DFT results

LDA run on NbV2Se4Te2 (P3m1), FM finished: DOS within ~0.2 eV of E_F = 0.956 states/eV per atom, spin polarisation of the electronic states near the Fermi level = -17.09 %, largest single-site spin moment (m_max) = 0.740 Bohr magnetons
r2SCAN+rVV10 run on TiMoReSe6 (Cm), (010) in-plane biaxial strain of -3.6%, no out-of-plane cell relaxation finished: DOS within ~0.2 eV of E_F = 0.235 states/eV per atom, E_strain = 23.85 meV atom⁻¹, average in-plane stress (tensile positive) = -5.430 GPa
GFN1-xTB (tight binding) run on GeSiC3 (Imm2), at 7.5 GPa finished: DOS within ~0.2 eV of E_F = 0.062 states/eV per atom
SCAN run on TiRu3Al5 (Imm2) finished: DOS within ~0.2 eV of E_F = 0.408 states/eV per atom
SOGGA run on GeSe3 (P21/m) finished: DOS within ~0.2 eV of E_F = 0.079 states/eV per atom
BEEF-vdW run on ZrWCrC (P-6m2), on the lattice of ZrTaCrC finished: DOS within ~0.2 eV of E_F = 1.096 states/eV per atom
LDA (VWN) run on Ti5WMn4 (P4/mmm), P = 16 GPa finished: DOS within ~0.2 eV of E_F = 1.026 states/eV per atom
optB86b-vdW run on Ti3TaTl2C2 (P3m1), P = 4.5 GPa finished: DOS within ~0.2 eV of E_F = 0.372 states/eV per atom
PBEsol run on V2CrMn3 (R-3m), keeping the Mo2CrMn3 lattice finished: DOS within ~0.2 eV of E_F = 1.897 states/eV per atom
LDA run on Fe5Co4Pt (P4/mmm), uniaxially strained by +3.6% along [001] finished: DOS within ~0.2 eV of E_F = 0.871 states/eV per atom, spin polarisation of the electronic states near the Fermi level = -58.60 %, largest single-site spin moment (m_max) = 2.801 Bohr magnetons
AM05 run on ordered Ti0.75Hf0.25C (Cmmm) finished: DOS within ~0.2 eV of E_F = 0.154 states/eV per atom
HSE06 run on BaWAs3 (C2/m) finished: DOS within ~0.2 eV of E_F = 0.275 states/eV per atom
PBEsol run on SrAg2Pb2 (P4/nmm) (remark: doubtful) finished: DOS within ~0.2 eV of E_F = 0.515 states/eV per atom
TPSS run on MnCoPtAl (F-43m), +1% biaxial strain parallel to (110) finished: DOS within ~0.2 eV of E_F = 0.214 states/eV per atom, avg. Fermi velocity v_F = 7.584 10⁵ m/s, spin polarisation of the electronic states near the Fermi level = 89.81 %, largest single-site spin moment (m_max) = 3.471 Bohr magnetons
r2SCAN run on Ti8Ru (I4/mmm), P = 12 GPa finished: DOS within ~0.2 eV of E_F = 1.519 states/eV per atom
r2SCAN run on Al3BN3Sb (Amm2) finished: DOS within ~0.2 eV of E_F = 0.136 states/eV per atom